Computed values

crystal & system & theory & remark & net spin on all the Hf atoms [electrons] & net spin on all the O atoms [electrons] & net spin on all the Ti atoms [electrons] \\
\hline
ferroelectric orthorhombic hafnium(IV) oxide & complex formed by substitutional titanium on the hafnium site and an oxygen self-interstitial, defect charge -1, electron spin 1/2, point symmetry ~C1 & HSE06 & this charge is never the stable one; the electron may be partly the host's own & -0.01 & 1.03 & -0.02 \\